First-principles data

Task: estimate the r²SCAN+rVV10 result for a parallel bilayer of GaSe-type AlSe on PtSe2 sliding from AbC AbbA to AbC BccB stacking (registry given bottom first, anions in caps, strained to a shared lattice constant a) (remark: not checked against measurements).
Answer: activation energy for interlayer sliding from AbC BccB stacking 15.15 meV per unit cell, sliding barrier per area (out of AbC BccB stacking) 1.268 meV/Å², ΔE_slide out of AbC AbbA stacking 13.30 meV per unit cell and peak interlayer shear stress (out of AbC BccB stacking) 278 MPa